First-principles data

## GdVxGa1−xO3 (x = 0.625) (space group Pnma), random-alloy phase
r2SCAN+U results
average V–O bond length: 2.02 angstrom
average Ga–O bond length: 2.00 angstrom

## Ir1−xPdx (x = 0.746) (space group Fm-3m), random-alloy phase
DFT-r2SCAN results
⟨dNN(Ir–Ir)⟩: 2.68 angstrom
average Ir–Pd bond length: 2.75 angstrom
⟨dNN(Pd–Pd)⟩: 2.76 angstrom

## CdxZn1−xGeAs2 (x = 0.25) (space group I-42d), random-alloy phase
r2SCAN+rVV10 results
average Cd–As bond length: 2.60 angstrom
average Zn–As bond length: 2.45 angstrom

## CaSnxZr1−xO3 (x = 0.625) (space group Pnma), random-alloy phase
DFT-r2SCAN results
average Sn–O bond length: 2.07 angstrom
average Zr–O bond length: 2.09 angstrom

## W(S1−xSex)2 (x = 0.889) (space group P63/mmc), random-alloy phase
r2SCAN+rVV10 results
average W–S bond length: 2.41 angstrom
average W–Se bond length: 2.53 angstrom

## BaxCa1−xAl4 (x = 0.5) (space group I4/mmm), random-alloy phase
DFT-r2SCAN results
average Ba–Al bond length: 3.52 angstrom
average Ca–Al bond length: 3.48 angstrom

## NixMg1−xTa2O6 (x = 0.667) (space group P42/mnm), random-alloy phase
r2SCAN+U results
average Ni–O bond length: 2.09 angstrom
average Mg–O bond length: 2.09 angstrom

## In6.25Ga0.75Te10 (space group R32), random alloy
r2SCAN+rVV10 results
⟨dNN(In–In)⟩: 2.76 angstrom
average In–Ga bond length: 2.65 angstrom
average In–Te bond length: 2.82 angstrom
average Ga–Te bond length: 2.66 angstrom

## CaxY1−xVO3 (x = 0.75) (space group Pnma), random-alloy phase
r2SCAN+U results
average Ca–O bond length: 2.49 angstrom
average Y–O bond length: 2.42 angstrom

## YNiSb1−xBix (x = 0.514) (space group F-43m), random-alloy phase
DFT-r2SCAN results
average Ni–Sb bond length: 2.74 angstrom
average Ni–Bi bond length: 2.80 angstrom

## CaxSc1−xCu2Si2 (x = 0.5) (space group I4/mmm), random-alloy phase
DFT-r2SCAN results
average Ca–Cu bond length: 3.17 angstrom
average Ca–Si bond length: 3.03 angstrom
average Sc–Cu bond length: 3.15 angstrom
average Sc–Si bond length: 2.98 angstrom

## W(S1−xTex)2 (x = 0.1365) (space group R3m), random-alloy phase
r2SCAN+rVV10 results
average W–S bond length: 2.41 angstrom
average W–Te bond length: 2.71 angstrom

## Ca3Ge0.476Pb0.524O (space group Pm-3m), random-alloy phase
DFT-r2SCAN results
average Ca–Ge bond length: 3.35 angstrom
average Ca–Pb bond length: 3.40 angstrom

## GaxSc1−xTaO4 (x = 0.25) (space group P2/c), random-alloy phase
DFT-r2SCAN results
average Ga–O bond length: 2.01 angstrom
average Sc–O bond length: 2.11 angstrom

## Y2Mo1.25Ti0.75O7 (space group I41/a), random alloy
r2SCAN+U results
average Mo–O bond length: 2.03 angstrom
average Ti–O bond length: 1.97 angstrom

## Cu2CdSnTe3S (space group I-42m), random-alloy phase
r2SCAN+rVV10 results
average Cu–Te bond length: 2.58 angstrom
average Cu–S bond length: 2.30 angstrom
average Cd–Te bond length: 2.81 angstrom
average Cd–S bond length: 2.58 angstrom
average Sn–Te bond length: 2.78 angstrom
average Sn–S bond length: 2.50 angstrom